formula	symmetry	system	method	result	experiment
monoclinic Pb2NO3F3	Cm	-	r2SCAN+rVV10	mean atomic volume 14.1 Å³ per atom	-
triclinic Rh2Ru4Ta3B6	P1	-	r2SCAN	minimum directional plasma frequency 1.38 eV; max. eigenvalue of the ωp tensor 1.72 eV; product of bulk resistivity and electron mean free path 32.3 10⁻¹⁶ Ω m²; best-axis resistivity scaling figure of merit ρ0 × λ 26.1 10⁻¹⁶ Ω m²; resistivity scaling figure of merit ρ0 × λ (worst axis) 40.9 10⁻¹⁶ Ω m²; rms Fermi velocity 1.56 10⁵ m/s	-
tetragonal BiK	P4/mmm	-	r2SCAN+rVV10, from the optical spectrum	free-carrier plasma energy 6.49 eV	-
ThSb2	P4/nmm	-	isotropic Eliashberg theory in PBEsol	superconducting transition temperature from isotropic Eliashberg theory 0.0 K	-
AlB2-type tantalum diboride	P6/mmm	-	r2SCAN	crystallographic density Dx 12.30 g cm⁻³; E_coh 7.46 eV per atom; electronic density of states at the Fermi level N(EF) 0.31 per eV per atom	density 12.58 g/cm³, cohesive energy 502.9 kcal/mol (derived from formation enthalpy at 298 K)
hexagonal GaZnMg	P63mc	wavelength: 300, thickness: 10	PBEsol	b* 2; chroma in the L*a*b* color space 2; fraction of incident solar radiation absorbed by a flat surface 21 %; visible light transmission (VLT) at 10 nm film thickness 11 %; spectral width of the hyperbolic region 0.00 eV; reflectance contrast between polarisations at 300 nm 11 points	-
1T-RhTe2	P-3m1	-	r2SCAN	intrinsic resistivity at 300 K 37.4 μΩ-cm	-
cubic ReTaSr2O6	Fm-3m	wavelength: 633, thickness: 10	PBEsol, from the optical spectrum	free-carrier plasma energy 3.91 eV	-